Crystal	Case	Functional	Remark	log10 θeq of the intact molecule at 250 °C, neglecting reactions
bare molybdenum(110)	trimethylindium adsorbed on a full inhibitor layer of butanethiol (bound by BuSH → C4H9S* + ½ H2; 5.9 per nm²), less one molecule per cell,, at a gas pressure of 10 Pa, in a 1.54 nm² simulation cell	transition-state theory on r2SCAN+rVV10	not checked against measurements; with estimated vibrations	-9.3